Q: What does r2SCAN give for an O atom (bonded to 2 Ga and 1 Zn; 2.68 Å from the defect) at interstitial H (charge +1; as a hydroxyl; nearest metals Zn at 2.5 Å, Ga at 2.6 Å, Zn at 2.6 Å, In at 2.6 Å and In at 2.8 Å) in low-density a-InGaZnO4 model with ρ = 4.75 g·cm⁻³ (remark: such values missed their lab check; a learned potential made the glass; the sign means little, as η is near 1)?
A: The quadrupole coupling C_Q of ¹⁷O is 4.62 MHz and the field-gradient asymmetry η is 0.95.